Computed values

Q: What does rev-vdW-DF2 give for the reaction CF3CO* → CCF3* + O* on Ir(111)?
A: The O–C distance in the transition state, breaking bond is 1.84 angstrom, the ν_imag of the transition state (magnitude, slab frozen) is 504 1/cm, the net adsorbate charge at the transition state from Bader analysis is -0.90 e and the ZPE(TS) − ZPE(reactant state) is -0.07 eV.

Q: What does transition-state theory on rev-vdW-DF2//r2SCAN+rVV10 give for the etch step (*Si)2SiBr2 → the surface without it + SiBr2(g) (SiBr2 leaving; once the site has reacted with 1 HBr) on Si(111), with one Br on each top Si atom (1.15 nm² cell) (remark: r2SCAN+rVV10 missed its lab check on barriers; includes the strain of a crowded layer; other bonds change too)?
A: The log10[k(25 °C)/s⁻¹] for crossing the barrier is 3.7, the log10[k(250 °C)/s⁻¹] for crossing the barrier is 8.0 and the log10[k(600 °C)/s⁻¹] for crossing the barrier is 10.3.